decomposition of surface-bound SiBr3N(CH3)2 to surface-bound N(CH3)2 and SiBr3 on silicon-terminated tetragonal MoSi2(112); r²SCAN+rVV10//rev-vdW-DF2 (remark: the same calculation in rev-vdW-DF2 missed its lab check; only an estimate, as no saddle converged); activation energy (E_a) relative to the adsorbed reactant state 1.11 eV; apparent activation energy relative to the gas-phase reactant 0.02 eV
dissociation of adsorbed CH3CH(CH3)NC(CH3)NC(CH2)CH2 into adsorbed CH3C(CH3)NC(CH3)NC(CH2)CH2 and H on Cu(111); rev-vdW-DF2 (remark: this method missed its lab check); activation energy (E_a) relative to the adsorbed reactant state 1.25 eV
the reaction MoH2Cp2* → MoHCp2* + H* on Mo(110) precovered with 4.6 H per nm², 1.75 nm² cell; rev-vdW-DF2 (remark: this method missed its lab check on clean surfaces' barriers); activation energy (E_a) relative to the adsorbed reactant state 0.30 eV; apparent activation energy relative to the gas-phase reactant -4.18 eV
the reaction CH2CHCCH* → CH2CHCC* + H* on Ru(10-15); optB88-vdW//rev-vdW-DF2 (remark: the same calculation in rev-vdW-DF2 missed its lab check); activation energy (E_a) relative to the adsorbed reactant state 0.27 eV; apparent activation energy relative to the gas-phase reactant -3.68 eV
AlBrI_ads → AlBr_ads + I_ads on aluminum-terminated Al3Ta(110); r²SCAN+rVV10//rev-vdW-DF2 (remark: the same calculation in rev-vdW-DF2 missed its lab check); activation energy (E_a) relative to the adsorbed reactant state 0.66 eV
decomposition of chemisorbed or physisorbed AlH2F to surface-bound AlH2 and F on Al/Rh-terminated RhAl(110); rev-vdW-DF2 (remark: this method missed its lab check; the saddle has no imaginary mode on a rigid slab); activation energy (E_a) relative to the adsorbed reactant state 1.38 eV; apparent activation energy relative to the gas-phase reactant -1.69 eV
reaction CH3CH* → CH2CH* + H* on Si-terminated ZrSi2(021) (axes c < a < b); RPBE//rev-vdW-DF2; activation energy (E_a) relative to the adsorbed reactant state 0.66 eV
dissociation of adsorbed CHCO into adsorbed CHC and O on Ir(211); rev-vdW-DF2 (remark: this method missed its lab check); activation energy (E_a) relative to the adsorbed reactant state 1.63 eV
reaction Ti(CH3CH(CH3)O)3* → Ti(CH3CH(CH3)O)2* + CH3CH(CH3)O* on Si-terminated C49-TiSi2(021) (axes a < c < b); RPBE//rev-vdW-DF2; activation energy (E_a) relative to the adsorbed reactant state 0.29 eV
CH3I_ads → CH3_ads + I_ads on aluminum-terminated Al3Ti(110); rev-vdW-DF2 (remark: this method missed its lab check); activation energy (E_a) relative to the adsorbed reactant state 0.53 eV; apparent activation energy relative to the gas-phase reactant 0.09 eV
conversion of adsorbed Ti(NH2)F3 to adsorbed Ti(HF)(NH)F2 on the N/Ti-terminated TiN(100) surface; r²SCAN+rVV10//rev-vdW-DF2 (remark: the same calculation in rev-vdW-DF2 missed its lab check); activation energy (E_a) relative to the adsorbed reactant state 3.01 eV
elementary step RhH(PF3)4* → Rh(PF3)4* + H* on the Si-terminated (011) surface of MnP-type RhSi (axes b < a < c); rev-vdW-DF2 (remark: this method missed its lab check); activation energy (E_a) relative to the adsorbed reactant state 0.31 eV; apparent activation energy relative to the gas-phase reactant -0.32 eV